near-interface V_O–H defect in the Al2O3/GaN(0001) stack, interface 1, GaN (0001) (Ga face)/amorphous Al2O3, d = 4.8 Å into the Al2O3 by r2SCAN (remark: one site in one model; shallow levels aren't counted; the passivant doesn't stay bonded at the defect; includes a wider rearrangement of the stack) => lowest-energy charge state with the Fermi level at the GaN valence band edge 3 e, stable defect charge state at EF = EC of GaN 1 e
F on N's site with added H near the interface of Si3N4 on the polar faces of GaN, 6.1 Å from the Si3N4/Ga-face GaN(0001) interface (interface 1), on the GaN side by TASK (remark: one site in one model; shallow levels aren't counted) => lowest-energy charge state with the Fermi level at the GaN valence band edge 3 e, stable defect charge state at EF = EC of GaN 1 e
nitrogen dangling bond with three Ga neighbours plus an added F atom, near the interface of an Al2SiO5 on GaN(0001) stack, 1.2 Å from the Al2SiO5/N-face GaN(000-1) interface (interface 2), on the GaN side by r2SCAN (remark: one site in one model; shallow levels aren't counted; a lower structure may be missing; the passivant doesn't stay bonded at the defect; the defect moves or rebonds away from this site; the carrier is trapped on other atoms nearby; its depth differs with its charge) => lowest-energy charge state with the Fermi level at the GaN valence band edge 1 e, stable defect charge state at EF = EC of GaN -2 e
Si on Ga's site near the interface of SiO2 on the polar faces of GaN, 3.3 Å into the GaN from interface 1, the Ga face, (0001), of GaN against SiO2 by HISS (remark: one site in one model; shallow levels aren't counted) => lowest-energy charge state with the Fermi level at the GaN valence band edge 1 e, stable defect charge state at EF = EC of GaN 0.00 e